Compound & Space group & System & Theory & Result \\
\hline
Sr2LaNbO6 & C2/m, No. 12 & - & r²SCAN & computed E_g (direct) 3.908 eV \\
Cu2AlBS4 & I-4, No. 82 & +0.8% (001) biaxial strain & HSE06 & computed E_g (direct) 2.978 eV; strain-induced change in total energy 0.762 meV atom⁻¹; average in-plane stress (σ_xx + σ_yy)/2 (tensile > 0) 0.920 GPa \\